Calculated properties

molecular N2 at an interstitial site in a-In-Ga-O (In:Ga atomic ratio 1:2), vs. gas-phase N2, Fermi level set to the CB edge, site by a void, relaxed structure for q = 0: N2 molecule, zero metal coordination on each N; HSE (remark: a learned potential made the glass; not checked against measurements; without dispersion; one site in one model); formation energy (charge 0) 1.60 eV
gas-phase reaction MoH2Cp2 + Si(OH)(NH2)3 → MoH(OSi(NH2)3)Cp2 + H2, second reactant: a molecular model of a silanol on nitride; surface modeled: silicon nitride; ωB97X-D3(BJ); reaction entropy at 298 K and 1 bar -66.7 J/(mol K); zero-point contribution to the reaction enthalpy -16.7 kJ/mol
ScOs2 (space group P63/mmc), r2SCAN structure; r²SCAN; mean Fermi velocity 3.69 ×10⁵ m/s
GaInO4Zn (space group P2/m), Ir_Ga defect, Ga and Zn ordered in rows, charge +3, spin 1/2, about Cs symmetry, nucleus: Zn with 4 O at 1.92 to 2.22 Å, 3.46 Å from the atom with the most spin, mean of 2 alike; r²SCAN on HSE06 geometries (remark: the isotropic part lacks core polarization); isotropic ⁶⁷Zn hyperfine coupling a -1.31 MHz; axial ⁶⁷Zn hyperfine coupling b (A∥ = a + 2b) 0.09 MHz
amorphous Si3N4 with 4.3 NH2 and 4.3 NH per 100 Å² of surface, reaction N-[C2H6ClSi]* + Hf(NMe2)4 → N-Hf(NMe2)3* + [C2H6ClSi]NMe2 (Hf(NMe2)4 = tetrakis(dimethylamido)hafnium) at a full inhibitor layer of dichlorodimethylsilane (bound by SiMe2Cl2 + H* → SiC2H6Cl* + HCl; 2.6 per nm²), less one molecule per cell,, simulation cell cross-section 1.16 nm²; r²SCAN+rVV10 (remark: not checked against measurements; its edge-sharing tetrahedra may be unusually reactive; one patch of a glass that a learned potential made; the slab has a lower form); reaction energy (from the separated reactants to the adsorbed products) 1.56 eV; reaction energy (from the separated reactants to the separated products) -0.14 eV
Ru(0001) with O adatoms occupying one in four hcp hollows in a (2×2) array, reaction SiMe3(NMe2) → SiMe3* + NMe2* (dissociative adsorption), periodic surface cell, 1.01 nm²; rev-vdW-DF2//r²SCAN+rVV10 (remark: r2SCAN+rVV10 missed its lab check on barriers; a higher saddle may lie on the way); activation barrier (from the adsorbed state) 0.77 eV; transition-state energy (relative to the separated reactants) -0.25 eV; reverse barrier 1.18 eV; overall barrier (largest rise from any state to a later one) 0.77 eV
one Sn atom on free-standing graphene with a divacancy; r²SCAN+rVV10 (remark: this method missed its lab check); binding energy (at its deepest site, against the free atom, positive if bound) 3.98 eV; energy relative to bulk Sn (at its deepest site) -0.59 eV; energy relative to an adatom on the pristine sheet (at its deepest site) -3.52 eV
surface reaction CH3OH_ads → CH3O_ads + H_ads on Mo(110) with 10.7 × 10¹⁴ cm⁻² of preadsorbed F, cell cross-section 1.12 nm^2; rev-vdW-DF2 (remark: the layer has a lower arrangement that the search missed; the barrier may be too high, as the path starts above the reactants' lowest state; counts from the reactant's rearranged layer; the top may be too high, as its layer is in a higher form than the reactant's); O-H distance in the transition state (breaking bond) 1.22 Å; magnitude of the transition state's imaginary frequency (rigid slab) 1241 cm-1; net Bader charge on the adsorbate in the transition state -0.26 e; zero-point correction to the forward barrier -0.20 eV
rutile (110) TiO2/GeO2 SL, 2 and 1 cation planes in turn, stress-free, space group Cmmm, the ideal rutile cell's axes a ≤ b; GGA-PBEsol (remark: the same calculation in PBEsol on the r2SCAN+rVV10 structure missed its lab check); optical permittivity along a 6.21; optical permittivity along b 6.21; optical permittivity along c 7.51
ZrCl4 on the 2×1 reconstructed Si(100) surface terminated by one Cl per dimer atom, 0.85 intact molecules per nm²; ωB97M-V//r²SCAN+rVV10 (remark: not checked against measurements); adsorption energy (negative if bound) -0.39 eV
bare TiN(100), reaction [CH3O]* + Mo(PhEt)2 → [CH3O]Mo(PhEt)* + PhEt (Mo(PhEt)2 = bis(ethylbenzene)molybdenum) at a full inhibitor layer of trimethoxy(propyl)silane (bound by Si(nPr)(OMe)3 → SiC5H13O2* + CH3O*; 1.7 per nm²), less one molecule per cell,, 1.78 nm² cell; r²SCAN+rVV10 (remark: not checked against measurements; its electronic state is in doubt); reaction energy (from the separated reactants to the adsorbed products) -1.45 eV; reaction energy (from the separated reactants to the separated products) -0.75 eV
D022 Al3Ta, Strukturbericht D0_22; r²SCAN + Boltzmann transport (remark: this method missed its lab check); electron mean free path at 295 K, as ρλ over the phonon-limited resistivity (along a) 28.3 nm; electron mean free path at 295 K, as ρλ over the phonon-limited resistivity (along c) 19.3 nm; current-weighted electron mean free path at 295 K (along a) 37.3 nm; current-weighted electron mean free path at 295 K (along c) 28.5 nm